First-principles data

Calculations on WTiO4 (space group Cmmm, #65) (-1.5% biaxial strain parallel to (100)) with GGA-PBE yield a density of states within about 0.2 eV of the Fermi level of 0.607 states/eV per atom, an energy relative to the unstrained cell of 9.222 meV/atom and a mean in-plane stress, positive in tension of -8.783 GPa. With GGA-PBE, we obtain for Hf2S (dihafnium sulfide) (space group P63/mmc, #194) (-0.5% biaxial strain parallel to (11-20)) a density of states within about 0.2 eV of the Fermi level of 0.425 states/eV per atom, an energy relative to the unstrained cell of 0.801 meV/atom and a mean in-plane stress, positive in tension of -1.234 GPa. With DFT-LDA, we obtain for rock-salt europium monoxide (uniaxially strained by -0.5% along [111]) (remark: doubtful) a density of states within about 0.2 eV of the Fermi level of 0.758 states/eV per atom and a spin polarisation near the Fermi level of 82.17 %. With GGA-PBEsol, we obtain for α-lanthanum dicarbide a density of states within about 0.2 eV of the Fermi level of 0.340 states/eV per atom, a mean Fermi velocity of 7.398 10⁵ m/s, a Drude plasma energy (mean over directions) of 5.741 eV, a Drude plasma energy (in the basal plane) of 5.337 eV, a Drude plasma energy (along c) of 6.474 eV and a resistivity times mean free path, ρλ (mean over directions) of 12.41 10⁻¹⁶ Ω m².